Computed values

| Formula | Space group | Case | experiment | Method | Calculated smallest direct gap [eV] |
|---|---|---|---|---|---|
| magnesium oxide | - | +1.2% (001) biaxial strain | unstrained MgO (rock-salt, Fm-3m): band gap = 7.8 eV (approximate) | DFT (PBEsol) | 4.180 |
| ordered In₀.₅Ga₀.₅P₀.₅As₀.₅ | Pm, monoclinic | - | - | WC | 0.208 |